CaCoNiSi2(100) surface (space group No. 119), 3.9 Å thin film by DFT (PBEsol) -> work function 4.0 eV
Ru3Ir2Ni(11-20) surface (space group No. 156), 5.4 Å thin film by hybrid DFT (HSE06) -> work function 4.7 eV
LaAu2Ag2(100) surface (space group No. 139), 10.0 Å thin film by DFT (PBEsol) -> work function 3.6 eV
Si3C2Ge (space group Cm), (010) surface, 7.8 Å film by DFT (PBEsol) -> work function 4.6 eV
Cu5Al(10-10) surface (space group No. 189), 3.8 Å thin film by DFT (r2SCAN) -> work function 4.3 eV
mercury (Hg) (space group No. 194), (0001) surface, 13.3 Å thin film by hybrid DFT (HSE06) (remark: doubtful) -> work function 4.4 eV [experimental value: Hg (solid, R-3m): work function 4.49 eV (83 to 234 K, photoelectric threshold)]
TiTaSn, (001) film, ~7 Å thick by HISS -> work function 4.2 eV
AuAg4(001) surface (space group No. 139), 10.3 Å thin film by MS-B86bl (remark: doubtful) -> work function 4.0 eV
ZrCuSn (space group Pnma), (010) surface, 8.6 Å film by DFT (r2SCAN) -> work function 4.2 eV
Ti4SnPN2(11-20) surface (space group No. 187), 6.2 Å thin film by DFT (r2SCAN) -> work function 3.8 eV
L12 PtNi3 (space group Pm-3m), (311) surface, 4.3 Å film by HISS (remark: doubtful) -> work function 4.8 eV
CaRu2Ga3(110) surface (space group No. 63), 6.0 Å thin film by DFT (r2SCAN) -> work function 3.8 eV
Zr3C2N (space group P-3m1), (10-10) surface, 11.4 Å film by hybrid DFT (HSE06) -> work function 4.2 eV
TiTaC2(10-10) surface (space group No. 164), 6.3 Å thin film by hybrid DFT (HSE06) -> work function 4.1 eV
D1a TiCu4(100) surface, 5.8 Å thin film by hybrid DFT (HSE06) -> work function 4.4 eV
lanthanum monoxide (LaO) (space group No. 217), (001) surface, 11.1 Å thin film by DFT (r2SCAN) -> work function 2.4 eV
Au2Cu3Al2(001) surface (space group No. 12), 18.9 Å thin film by hybrid DFT (HSE06) -> work function 4.4 eV
Ti3Ir2Pt, (101) film, about 11 Å thick ({301} on the underlying tetragonal axes) by DFT (PBEsol) -> work function 4.3 eV
Sc2GeN(10-10) surface (space group No. 194), 13.9 Å thin film by DFT (PBEsol) (remark: doubtful: the cell's symmetry or starting geometry may have kept it from a lower structure) -> work function 3.6 eV
Rh2Si(100) surface (space group No. 62), 8.0 Å thin film by hybrid DFT (HSE06) -> work function 4.4 eV
Ni8SnAs2 (space group P-1), (100) surface, 12.3 Å film by hybrid DFT (HSE06) -> work function 4.8 eV
Ta11W(010) surface (space group No. 65), 20.8 Å thin film by hybrid DFT (HSE06) -> work function 4.9 eV
RbMo3Se3(0001) surface (space group No. 176), 11.2 Å thin film by DFT (PBEsol) -> work function 4.3 eV
TiPdIn(10-10) surface (space group No. 194), 4.0 Å thin film by DFT (r2SCAN) -> work function 4.5 eV